DFT results

compound; space group; functional; result
ScZrRhZn; F-43m, cubic; DFT-r2SCAN; "plasma energy 3.50 eV; root-mean-square Fermi velocity 3.50 ×10⁵ m/s; electrical resistivity times electron MFP 15.5 ×10⁻¹⁶ Ω m²"
Rh2HfGe; Cmcm; DFT-r2SCAN; "plasma energy 3.55 eV; root-mean-square Fermi velocity 3.86 ×10⁵ m/s; electrical resistivity times electron MFP 16.4 ×10⁻¹⁶ Ω m²; ħω_p,min 2.72 eV; Drude plasma energy (maximum over directions) 4.68 eV; ρλ along the most favorable axis 9.75 ×10⁻¹⁶ Ω m²"
Ca2Pd3PtSn4; P-4m2, tetragonal; DFT-r2SCAN; "plasma energy 5.11 eV; root-mean-square Fermi velocity 7.31 ×10⁵ m/s; electrical resistivity times electron MFP 14.1 ×10⁻¹⁶ Ω m²; ħω_p,min 3.32 eV; Drude plasma energy (maximum over directions) 5.80 eV; ρλ along the most favorable axis 10.7 ×10⁻¹⁶ Ω m²"
Y2Pt4CuP3; P-4m2, tetragonal; DFT-r2SCAN; "plasma energy 3.85 eV; root-mean-square Fermi velocity 4.70 ×10⁵ m/s; electrical resistivity times electron MFP 16.5 ×10⁻¹⁶ Ω m²; ħω_p,min 2.57 eV; Drude plasma energy (maximum over directions) 4.35 eV; ρλ along the most favorable axis 12.9 ×10⁻¹⁶ Ω m²"